Within transition-state theory on HSE06-D3(BJ)//r2SCAN+rVV10, the reaction O-H* + ZrCl4 → O-ZrCl3* + HCl at a full inhibitor layer of (dimethylamino)trimethylsilane (bound by SiMe3(NMe2) + H* → SiC3H9* + C2H7N; 2.8 per nm²) on amorphous SiO₂ surface bearing 4.1 OH groups per nm² (1.45 nm² supercell, gas pressure 10 Pa) (remark: not checked against measurements; one patch of a glass that a learned potential made; the slab has a lower form; with estimated vibrations) is found to have a log10 of the net rate per site in s⁻¹ at 150 °C, for this reaction in the absence of competing ones of -8.5, a log10 of the net rate per site in s⁻¹ at 250 °C, for this reaction in the absence of competing ones of -7.1 and a log10 of the net rate per site in s⁻¹ at 350 °C, for this reaction in the absence of competing ones of -6.2.